Simulation summary

[1-210] symmetric tilt grain boundary with (30-37) boundary plane in hcp Ru / RPBE (remark: the same calculation in r2SCAN missed its lab check) / grain boundary energy: 1.431 J/m²
asymmetric 73° grain boundary (1 0 -1)/(2 -1 -9) in D023 Al3Zr / RPBE (remark: not checked against measurements) / grain boundary energy: 1.04 J/m²